Formula & Symmetry & System & Method & Remark & Highest phonon wavenumber at q = 0 (without LO–TO splitting) [cm^-1] \\
\hline
RhPt$_2$Zn & #65 & (001) plane strained biaxially by -1.5% & PBEsol & without LO-TO splitting & 246 \\
Pd$_2$Tl$_3$ & #164 & - & HSE06 & without LO-TO splitting & 139 \\
Sr2PtH4 & I4/mmm & +2% biaxial strain in the (001) plane, other dimensions held & SevenNet-l3i5 (machine-learned potential) & without LO-TO splitting & 2083 \\
WPtCd & #129 & - & HSE06 & without LO-TO splitting & 225 \\
La$_5$YO$_9$ & #156 & - & r2SCAN & without LO-TO splitting & 546 \\
ordered AgTe$_{0.5}$S$_{0.5}$ & #36 & - & r2SCAN & without LO-TO splitting & 275 \\
Mg$_2$LuAg & #216 & - & r2SCAN & without LO-TO splitting & 257 \\
NaAlO2 & I-42d & - & PBEsol & without LO-TO splitting & 788 \\
Cu$_2$ZnSiSe$_2$Te$_2$ & #42 & +1% axial strain in the [001] direction & PET-OMAD-S (machine-learned potential) & without LO-TO splitting & 364 \\
BaSb$_2$Al$_2$O$_7$ & #155 & +1.2% axial strain in the [11$\bar{2}$0] direction & PBEsol & without LO-TO splitting & 972 \\
Sc$_2$FeAuC & #123 & at a pressure of 4 GPa & PET-OMat-S (machine-learned potential) & without LO-TO splitting & 825 \\
CaTaIr2Al & I-4m2 & - & HSE06 & without LO-TO splitting & 331 \\